The (11-20) surface plane of trigonal YScAlN3 (space group P3m1) (9.5 Å thick film) was studied in PBEsol, where its electron affinity equals 2.30 eV.

A two-dimensional structure of hexagonal InGaSSe (space group P63mc) (2L) was studied in LDA, where its computed band gap equals 1.30 eV.

monoclinic VMo3Te2S6 (space group Pm) was studied in PET-MAD-S 1.6 (machine-learned potential) (remark: doubtful: it includes the strain energy of another functional's geometry), where its energy of formation equals -0.75 eV/atom.

rhombohedral CdCoTe2 (space group R3m) was studied in PBEsol (remark: not the ground state; doubtful), where its mean Fermi velocity equals 2.829 10⁵ m/s and its spin polarisation near the Fermi level equals -34.91 %.

The (110) surface plane of white tin (Sn) (6.2 Å thick film) was studied in PBEsol (remark: doubtful), where its density of states within about 0.2 eV of the Fermi level equals 0.947 states/eV per atom.

Within PBE+D3(BJ), orthorhombic ZrMoS4 (space group Pmma) is found to have a lattice constant a of 11.82 Å, a lattice constant b of 3.312 Å, a lattice constant c of 5.860 Å, a density of 4.566 g/cm³, a mean distance to the nearest neighbour of 2.444 Å and a mean spacing of the layers of 5.910 Å.

Within SCAN, a two-dimensional structure of trigonal ZrSSe (space group P3m1) (1-layer slab) (remark: doubtful) is found to have an electron affinity of 5.21 eV.

Within HSEsol, the (110) surface plane of tetragonal K4PtNiH4 (space group P4/mmm) (11.4 Å thick film) (remark: doubtful: the step to a band edge, which was taken from another method's bands, may not hold here) is found to have an ionization energy of 2.81 eV.

Within r2SCAN+rVV10, rhombohedral GeSb2Se4 (space group R3m) is found to have a computed smallest direct gap of 0.402 eV.

The (010) surface of Zr2VCoH6 (space group Amm2) (3.6 Å film) was studied in r2SCAN, where its computed band gap equals 0.00 eV.

Within MACE-MPA-0+D3(BJ) (machine-learned potential), monoclinic SnSi4C5 (space group Cm) is found to have a volume of 11.4 Å³/atom.

Within PBE, a substitutional C impurity at the N site (C_N) (site 2 of 2) in beta-Sn3N4 (space group P63/m) (site fraction 1/16) is found to have a lattice constant a of 9.002 Å, a lattice constant c of 3.465 Å, a mean distance from the doped site to its 3 nearest neighbours of 2.125 Å and a change in volume per atom of 1.171 %.

Within HSE06@PBE, the (001) surface of BiPO4 (space group Cmcm) (10.8 Å film) is found to have a computed smallest direct gap of 5.441 eV.

Within PBE, the (11-20) surface plane of rhombohedral LiGaTe2 (space group R3m) (11.0 Å thick film) is found to have an ionization energy of 5.21 eV.

A sheet of Al2PbGeI2 (space group P3m1) (1 layer) was studied in LDA (VWN), where its density of states within about 0.2 eV of the Fermi level equals 0.340 states/eV per atom.

Within WC, a (001) thin film of RhGe (ca. 10 Å thick, outermost germanium exchanged for antimony) is found to have a density of states within about 0.2 eV of the Fermi level of 0.507 states/eV per atom.